First-principles data

Formula	System	Theory	Remark	Result
bare Cu(100)	ordered monolayer of the thiol C4H10S (R-SH → RS* + ½ H2, R = butyl), 5.26 molecules per nm², 2 per cell	optB88-vdW on rev-vdW-DF2 geometries	this kind of calculation missed its lab check; without the metal adatoms that real thiolates bind; such changes were mostly too negative; noisy by about 0.05 eV	overlayer-induced change in work function ΔW -1.81 eV
clean TiN(100) surface	ordered monolayer of the carboxylic acid C11H5F17O2 (R-COOH → RCOO* + ½ H2, R = 1H,1H,2H,2H-perfluorodecyl), Γ = 3.2 molecules nm⁻², 2/cell	rev-vdW-DF2	this kind of calculation missed its lab check; such changes were mostly too negative	overlayer-induced change in work function ΔW 2.03 eV
clean Mo(110)	ordered monolayer of the phosphonic acid C6H7O3P (R-PO(OH)2 → RPO3H* + ½ H2, R = phenyl), Γ = 4.77 molecules nm⁻², 2/cell	optB88-vdW on rev-vdW-DF2 geometries	this kind of calculation missed its lab check; such changes were mostly too negative; noisy by about 0.05 eV	overlayer-induced change in work function ΔW -2.70 eV
bare (-111)-oriented monoclinic HfO<sub>2</sub> surface	ordered monolayer of the alcohol C8H18O (R-OH → RO* + H*, R = octyl, H* on a surface anion), Γ = 4.58 molecules nm⁻², 2/cell	BEEF-vdW on rev-vdW-DF2 geometries	this kind of calculation missed its lab check; such changes were mostly too negative; protons moved, so the layer isn't quite the equation's product	change in work function after coating, taken as the vacuum-level step with band bending neglected -1.42 eV
clean Cu<sub>2</sub>O(111) surface	ordered monolayer of the sulfonic acid C10H5F17O3S (R-SO3H → RSO3* + H*, R = 1H,1H,2H,2H-perfluorodecyl, H* on a surface anion), Γ = 3.23 molecules nm⁻², 1/cell	rev-vdW-DF2	this kind of calculation missed its lab check; such changes were mostly too negative; a non-stoichiometric surface may be more stable; includes a rearrangement of the surface	change in work function after coating, taken as the vacuum-level step with band bending neglected 0.42 eV
α-SiO<sub>2</sub>(0001) (quartz) bearing 9.7 geminal Si-OH groups per nm²	ordered monolayer of the aminosilane C14H16F17NSi (O-H* + R-SiMe2(NMe2) → O-SiMe2R* + HNMe2, R = 1H,1H,2H,2H-perfluorodecyl), Γ = 2.44 molecules nm⁻², 2/cell	rev-vdW-DF2	this kind of calculation missed its lab check; such changes were mostly too negative	change in work function after coating, taken as the vacuum-level step with band bending neglected -0.16 eV
adsorbate-free α-Al<sub>2</sub>O<sub>3</sub>(0001)	ordered monolayer of the carboxylic acid C12H24O3 (R-COOH → RCOO* + H*, R = 11-hydroxyundecyl, H* on a surface anion), Γ = 3.41 molecules nm⁻², 2/cell	optB88-vdW on rev-vdW-DF2 geometries	this kind of calculation missed its lab check; such changes were mostly too negative	change in work function after coating, taken as the vacuum-level step with band bending neglected -1.33 eV
clean Co(0001)	ordered monolayer of the thiol C11H24OS (R-SH → RS* + ½ H2, R = 11-hydroxyundecyl), Γ = 5.44 molecules nm⁻², 2/cell	optB88-vdW on rev-vdW-DF2 geometries	this kind of calculation missed its lab check; such changes were mostly too negative; noisy by about 0.05 eV	overlayer-induced change in work function ΔW -1.92 eV
clean W(110)	ordered monolayer of the phosphonic acid C4H11O3P (R-PO(OH)2 → RPO3* + H2, R = butyl), Γ = 4.72 molecules nm⁻², 1/cell	BEEF-vdW on rev-vdW-DF2 geometries	this kind of calculation missed its lab check; such changes were mostly too negative	overlayer-induced change in work function ΔW -1.60 eV
clean Ru(0001)	ordered monolayer of the thiol C2H6S (R-SH → RS* + ½ H2, R = ethyl), Γ = 4.54 molecules nm⁻², 2/cell	BEEF-vdW on rev-vdW-DF2 geometries	this kind of calculation missed its lab check; such changes were mostly too negative	overlayer-induced change in work function ΔW -2.15 eV
clean TiO<sub>2</sub> anatase (101)	ordered monolayer of the thiol C18H38S (R-SH → RS* + H*, R = octadecyl, H* on a surface anion), Γ = 5.17 molecules nm⁻², 2/cell	optB88-vdW on rev-vdW-DF2 geometries	this kind of calculation missed its lab check; such changes were mostly too negative; not every molecule is bonded to the surface; protons moved, so the layer isn't quite the equation's product	change in work function after coating, taken as the vacuum-level step with band bending neglected -1.42 eV